First-principles data

DFT-r2SCAN predicts that Si on Al's site at the Sb core of the 30° Shockley partial in AlSb in F-43m (Burgers vector 1/6⟨112⟩, line along ⟨110⟩, glide plane (111), core structure: glide set, with its core atoms paired along the line, one defect per 17.5 Å of line) has a nearest-neighbour distance of Si in the bulk, charge state +1 of 2.63 Å and a Löwdin atomic charge on Si in the bulk (q = +1) of 0.06 e.